| compound | functional | remark | breaking W-Cl bond distance at the TS [Å] | Cl–Al distance in the transition state, forming bond [Å] | ν$_{imag}$ of the transition state (magnitude, slab frozen) [1/cm] | net charge on the adsorbate at the saddle point (Bader partitioning) [e] | change in forward activation energy on including zero-point energy [eV] |
|---|---|---|---|---|---|---|---|
| elementary step *WO$_2$Cl$_2$ + *AlH$_2$ → *AlH$_2$Cl + *WO$_2$Cl on the W(110) surface | rev-vdW-DF2 | an earlier saddle may be higher | 3.82 | 2.48 | 72 | -1.38 | 0.01 |